We ran Stillinger-Weber (force field) on HgZnSe2 (P63mc) and found that its lowest optical phonon at the zone centre (negative if imaginary) is 31.12 cm⁻¹.

We ran GW (G0W0@r2SCAN) on K4CuAgSbBi (Cm) (+1.5% strain along [001], no Poisson relaxation) and found that its calculated smallest direct gap is 1.932 eV.

When Ca2MoO4 (I4/mmm) is calculated with PET-MAD-S 1.6 (machine-learned potential), the shear modulus (Hill average) is 60.53 GPa, the Young's modulus (Hill average) is 160.4 GPa, the elastic constant C11 is 302.1 GPa, the elastic constant C12 is 69.13 GPa, the elastic constant C13 is 103.0 GPa and the elastic constant C33 is 226.5 GPa.

When Sc2InGa2N5 (P-1) (P-1 order with 56% unlike pairs) is calculated with PBEsol, the energy relative to the C2/m order is -1.038 meV/atom.

We ran DD-RSH-CAM on RbTlSc2S4 (P-6m2) and found that its calculated band gap is 2.45 eV.

We ran LAK on SrPb2SnTe3S (Pm) (-1% uniaxial strain parallel to [100]) and found that its mean electron mass is 0.31 m_e.

We ran optPBE-vdW on ZnAlNSe (R3m) and found that its shear modulus (Hill average) is 48.13 GPa, its Young's modulus (Hill average) is 124.2 GPa, its elastic constant C11 is 175.6 GPa, its elastic constant C12 is 57.15 GPa, its elastic constant C13 is 52.67 GPa and its elastic constant C33 is 217.0 GPa.

We ran HISS on Co3CuAg4 (P3m1) and found that its net moment is 0.77 μB/atom.

We ran MS0 on NiAu4 (Immm) (keeping the PdAu4 lattice) and found that its density of states within about 0.2 eV of the Fermi level is 0.738 states/eV per atom.

We ran PBEsol on Y2Ag2Ga3 (C2/m) and found that its energy of formation is -0.50 eV/atom.

When Au8Ag2InGa (P2/m) is calculated with SOGGA11 (remark: doubtful: it includes the strain energy of another functional's geometry), the energy relative to the C2/m order is -1.216 meV/atom.

We ran PET-OMat-S (machine-learned potential) on Rh4AuPb3 (P4/mmm) and found that its bulk modulus is 125 GPa.

When MgMoN2 (P3m1) (ordered, space group P3m1, 25% unlike pairs) is calculated with r2SCAN, the density of states within about 0.4 eV of the Fermi level is 0.280 states/eV per atom and the energy relative to the P63/mmc order is 411.1 meV/atom.

When PbTaNbO6 (P-1) (ordered, space group P-1, 67% unlike pairs) is calculated with PBEsol (remark: doubtful: it relaxed to a cell whose proportions differ from the given one's by over 8%), the energy of formation is -2.51 eV/atom.

We ran SOGGA11 on CoPtF6 (P-31c) and found that its largest spin moment on one atom is 2.659 μB.

When Au2CdZn (I4/mmm) is calculated with PBEsol, the lowest optical phonon at the zone centre (negative if imaginary) is 72.17 cm⁻¹.

When SbAl2NAs2 (Imm2) is calculated with SevenNet-l3i5 (machine-learned potential), the volume is 20.6 Å³/atom.

We ran r2SCAN on Cs2KVBr6 (Fm-3m) (spins ferromagnetic) and found that its lattice constant a is 11.31 Å, its density is 3.839 g/cm³ and its mean distance to the nearest neighbour is 2.894 Å.

We ran PBEsol on ScNiC2 (P4/nmm) and found that its energy of formation is -0.37 eV/atom.

We ran PBEsol on willemite-II trisilicon tetranitride (+1.5% (001) biaxial strain) and found that its energy relative to the unstrained cell is 4.718 meV/atom and its mean in-plane stress, positive in tension is 5.392 GPa.

When Al5As4Sb (Imm2) is calculated with PET-MAD-S 1.6 (machine-learned potential), the energy of formation is -0.53 eV/atom.

When Ir5Fe (Pm) (at 4 GPa) is calculated with MACE-MPA-0 (machine-learned potential), the volume is 13.9 Å³/atom.

We ran BEEF-vdW on chalcopyrite silver thioaluminate (+1% (100) biaxial strain) and found that its energy relative to the unstrained cell is 0.815 meV/atom and its mean in-plane stress, positive in tension is 0.625 GPa.

We ran r2SCAN on ScTlF6 (R-3) and found that its mean electron mass is 0.88 m_e.

We ran PET-OMat-S (machine-learned potential) on Nb2Fe3 (I4/mmm) and found that its lowest optical phonon at the zone centre (negative if imaginary) is 106.3 cm⁻¹.

When Fe5Pt6Pd (Cmmm) is calculated with PET-OMat-S (machine-learned potential), the lowest optical phonon at the zone centre (negative if imaginary) is 68.34 cm⁻¹.

We ran vdW-DF on Sn4Se3SC4N4F4 (Pm) and found that its calculated smallest direct gap is 2.936 eV.

When In5GaP4Sb2 (Pm) is calculated with r2SCAN, the volume is 27.7 Å³/atom.

When CuCrTe2 (R-3m) (at 6 GPa) is calculated with TM, the net moment is 0.61 μB/atom.

When M'-lutetium orthotantalate (+2% (100) biaxial strain) is calculated with HSEsol, the calculated band gap is 5.70 eV.

When thortveitite-type indium pyrosilicate (+0.8% uniaxial strain parallel to [001]) is calculated with PBEsol, the calculated band gap is 2.84 eV.

We ran r2SCAN+rVV10 on C10H12N2 (P21/c) (at 0.5 GPa) and found that its hole mass (harmonic mean over directions) is 1.794 m_e.